r2SCANh run on Cu2HgSiS2TeSe in P1, -1.5% biaxial strain in the (001) plane finished: calculated band gap = 1.17 eV
HSEsol run on ZnTaNi2 in P4/mmm finished: calculated band gap = 0.00 eV